DFT results

Within HSE12, the (111) surface of Sc6Sn2N (Fm-3m) (10.3 Å film) is found to have a work function Φ of 3.84 eV.

Within DFT-LDA, a sheet of SnMoSe4 (Cm) (4 layers) is found to have a work function Φ of 5.62 eV.

The (101) surface of Ta5Nb2 (I4/mmm) (9.7 Å film) was studied in HSE, where its work function Φ equals 3.67 eV.

A (110)-oriented surface of Ga2BaSi2 (Cmcm) (11.9 Å film) was studied in DFT-LDA, where its work function Φ equals 3.19 eV.